CuAlTeS (#24) was studied in r2SCAN shifted to the HSE06 gap, where its theoretical onset above band gap equals 0.20 eV, its onset of direct absorption at 10 per μm equals 3.28 eV, its direct absorption at 589 nm equals 1.5 per μm and its efficiency of an ideal solar cell 0.5 μm thick by direct absorption equals 19.6 %. Within DFT-r2SCAN, ZrPtGa (P-62c) is found to have an electrons per atom (filled shells, Ga 4p) of 2.4 and a band centre from the Fermi level (filled shells, Ga 4p) of -3.22 eV. Within r2SCAN shifted to the HSE06 gap, Na2WO2F4 (#60) is found to have a refractive index at long wavelengths of 1.60, an electronic permittivity of 2.56, a refractive index at 589 nm of 1.62, a birefringence at long wavelengths of 0.090, a birefringence at 589 nm of 0.099 and a Abbe number of 42. Within r2SCAN+rVV10 shifted to the HSE06 gap, Rb2OsOCl5 (#107) is found to have a theoretical onset above band gap of 1.14 eV, an onset of direct absorption at 10 per μm of 2.86 eV, a direct absorption at 589 nm of 0.75 per μm and an efficiency of an ideal solar cell 0.5 μm thick by direct absorption of 8.0 %. AgGa2AsSe2 (#119) was studied in r2SCAN+rVV10, where its mean Bader basin volume (Ag) equals 23.3 Å³, its mean Bader basin volume (Ga) equals 15.6 Å³, its mean Bader basin volume (As) equals 28.2 Å³ and its mean Bader basin volume (Se) equals 30.2 Å³. Within r2SCAN+U shifted to the HSE06 gap, BeNiPdO4 (Imma) is found to have a theoretical onset above band gap of 0.77 eV, an onset of direct absorption at 10 per μm of 2.93 eV, a direct absorption at 589 nm of 0.17 per μm and an efficiency of an ideal solar cell 0.5 μm thick by direct absorption of 11.3 %. Within DFT-r2SCAN, Fe6Co5Ir (#71) is found to have a plasma frequency of 5.80 eV, a rms Fermi velocity of 6.12 ×10⁵ m/s, a resistivity times mean free path of 10.9 ×10⁻¹⁶ Ω m², a lowest plasma frequency of 5.66 eV, a highest plasma frequency of 6.05 eV and a resistivity times mean free path along best axis of 10.2 ×10⁻¹⁶ Ω m². Within DFT-r2SCAN, Mo12AlGe3 (Pmmm) is found to have a volume of 15.0 Å³ per atom.